First-principles data

r2SCAN predicts that orthorhombic YHf2ZrN4 (No. 74) has a calculated Eg of 0.00 eV.